- alpha-gallium germanium telluride, (0001) surface plane: r2SCAN+rVV10 valence band maximum below the vacuum level 5.20 eV